Pt₂Ru in No. 139; r2SCAN; (ρλ)_max (worst transport axis) 9.10 ×10⁻¹⁶ Ω m²
SnTiCrO₆ in No. 102; r2SCAN+U; m_n* parallel to the (001) plane 6.5 mₑ; electron mass parallel to the c-axis 11 mₑ
Y2Pd2Si in C2/c; r2SCAN; zz component of the Si electric-field-gradient tensor in its principal axis system -1.16 ×10²¹ V/m²; asymmetry parameter η of the Si EFG tensor 0.97
IrRbIO₆ in No. 149; r2SCAN shifted to the HSE06 gap; ordinary index n_o at 589 nm (E ⊥ c) 2.12; c-axis refractive index at 589 nm 1.87
C₁₃H₁₄ClN₅ in No. 2; r2SCAN+rVV10 shifted to the HSE06 gap; refractive index in the long-wavelength limit 1.81; electronic dielectric constant 3.29; real refractive index (589 nm) 1.86; zero-frequency electronic birefringence Δn(0) 0.473; optical anisotropy Δn (589 nm) 0.536; Abbe value 21
Pt₂Mg₃Ca₂ in No. 12; r2SCAN; Fermi-level DOS including spin-orbit effects 0.49 per eV per atom; SOC-corrected cohesive energy 3.51 eV/atom
C₁₂H₈Br₂N₂O₂ in No. 14; r2SCAN with spin–orbit coupling; spin-splitting energy ΔE (VB) 0.00 meV; coefficient α of the SOC-induced valence-band spin splitting 0.00 eV Å; energy separation of the spin-split conduction bands 0.00 meV; spin-splitting parameter α of the conduction band 0.00 eV Å
C₁₆H₁₅NO₂S in No. 2; r2SCAN+rVV10; average Bader volume of C 9.0 Å^3; average Bader volume of H 6.8 Å^3; average Bader volume of O 16.6 Å^3; average Bader volume of N 17.2 Å^3; average Bader volume of S 21.0 Å^3
Al₂ScY in No. 123; r2SCAN; N_4d(E_F) of Y in states/(eV·Y atom) 0.45; N_3d(E_F) of Sc in states/(eV·Sc atom) 0.55; N_3p(E_F) of Al in states/(eV·Al atom) 0.12
SnBi₂Tl₂S₆ in No. 162; HSE06; calculated minimum direct energy gap 1.17 eV; calculated E_g^SOC 0.42 eV; calculated lowest direct bandgap including spin-orbit interaction 0.81 eV
RuIBr₂ in No. 38; r2SCAN+rVV10; minimum ruthenium–bromine bond distance d_min 2.48 Å; minimum ruthenium–iodine bond distance d_min 2.62 Å
TiMo2NiP4 in P-3m1; r2SCAN; minimum nickel–phosphorus bond distance d_min 2.29 Å; minimum molybdenum–phosphorus bond distance d_min 2.44 Å; minimum titanium–phosphorus bond distance d_min 2.50 Å
SmTl₂P₂S₇ in No. 15; r2SCAN+rVV10 shifted to the HSE06 gap; refractive index at 589 nm at 52° to the c axis 2.46; refractive index n_b at 589 nm 2.57; refractive index at 589 nm for light polarized at 20° to a 2.60
Ta3Rh4In in Pmma; r2SCAN; color coordinate L* 78; redness (a*) 2; b* (CIELAB color) 3; CIELAB chroma C* 3
Pd₄Ba₂Si₃ in No. 64; r2SCAN; ε″ (interband, 0.5 eV) 54; ε″ (interband, 0.75 eV) 34; ε″ (interband, 1 eV) 23; ε″ (interband, 1.25 eV) 22; ε″ (interband, 1.5 eV) 20; ε″ (interband, 2 eV) 17
Fe₂YP₂ in No. 139; r2SCAN; electronic density of states at the Fermi level N(E_F) 0.36 per eV per atom